{"compound": "SnGeTe2", "space_group": "Cm", "system": "(010)-oriented surface, 4.3 Å thick film", "method": "HSE06@PBE", "electron affinity χ [eV]": 3.66}
{"compound": "Zn3CdSe2STe", "space_group": "Pmm2", "method": "DFT-PBE", "formation energy [eV per atom]": -0.63}
{"compound": "rutile HfO2", "space_group": "P42/mnm", "system": "(001) surface, 8.1 Å film", "method": "HSE06@PBE", "ionization energy [eV]": 6.48}
{"compound": "In2PSb", "space_group": "R3m", "system": "(11-20)-oriented surface, 8.8 Å thick film", "method": "RPBE", "theoretical bandgap [eV]": 1.08}
{"compound": "Ga2AlN3", "space_group": "P3m1", "system": "(11-20)-oriented surface, 9.5 Å thick film", "method": "HSE06@PBE", "ionization energy [eV]": 6.61}
{"compound": "LiCo3Fe3Si2Ge2", "space_group": "R3m", "method": "WC", "remark": "doubtful: it includes the strain energy of another functional's geometry", "formation energy [eV per atom]": -0.31}
{"compound": "PtSe2", "system": "2D sheet", "method": "DFT-PBE", "ionization energy [eV]": 5.73}
{"compound": "WMoO6", "space_group": "Pm", "system": "2D sheet, 1-layer", "method": "rev-vdW-DF2", "cleavage energy E_cl [J m-2]": 0.30}
{"compound": "Pt2AgZn", "space_group": "P4/mmm", "method": "optB86b-vdW", "density of electronic states g(E) within roughly 0.4 eV on either side of the Fermi level [states/eV per atom]": 0.372}
{"compound": "calcite-type CoCO3", "method": "DFT-r2SCAN", "remark": "not the ground state", "theoretical bandgap [eV]": 1.43}
{"compound": "In3P2Sb", "space_group": "P3m1", "system": "neutral Sb-on-P antisite (site 2 of 2), 24-atom cell", "method": "DFT-PBEsol", "mean radial shift ⟨Δr⟩ of the defect's first neighbours (negative if inward) [Å]": 0.170, "max. displacement of host atoms [Å]": 0.181}
{"compound": "Nb2InC MAX phase", "system": "neutral In self-interstitial (In_i), 32-atom cell, chemical potentials of the pure elements", "method": "DFT-r2SCAN", "remark": "doubtful: it includes the strain energy of another functional's geometry", "formation energy [eV]": 6.10}
{"compound": "C54 TiSi2", "system": "(001)-oriented surface, 10.6 Å thick film", "experimental value": "TiSi2 (Fddd): work function 3.95 eV", "method": "DFT (LDA)", "work function [eV]": 3.97}
{"compound": "SnGeSeTe", "space_group": "Pmc2_1", "system": "2D sheet, 2 ML", "method": "rev-vdW-DF2", "mean distance to the closest neighbouring atom [Å]": 2.716, "geometric thickness (center to center of the outermost atoms) [Å]": 8.619, "mean layer spacing [Å]": 5.682}
{"compound": "Sc6GaTe2", "space_group": "P-62m", "method": "DFT-PBEsol", "density of electronic states g(E) within roughly 0.4 eV on either side of the Fermi level [states/eV per atom]": 1.082}
{"compound": "NiZnAs2Te2", "space_group": "Pmn2_1", "system": "(100)-oriented surface, 4.3 Å thick film", "method": "DFT-PBE", "electron affinity χ [eV]": 4.40}